{"compound": "wurtzite GaN", "system": "Si–Mn complex (Si_Ga–Mn_Ga), lowest-energy configuration for each charge state", "method": "HSE", "remark": "not checked against measurements", "(+1/0) charge transition level above the VBM at -1.5% hydrostatic volume change [eV]": 1.275, "(+1/0) charge transition level above the VBM at +1.5% hydrostatic volume change [eV]": 1.185, "Fermi level above EV at which the stable charge state changes between +1 and 0, with -2% biaxial strain in the (001) plane [eV]": 1.204, "Fermi level above EV at which the stable charge state changes between +1 and 0, with +2% biaxial strain in the (001) plane [eV]": 1.141, "(+1/0) charge transition level above the VBM at -1% strain under uniaxial stress along [100], most favorable defect orientation [eV]": 1.199, "(+1/0) charge transition level above the VBM at +1% strain under uniaxial stress along [100], most favorable defect orientation [eV]": 1.223}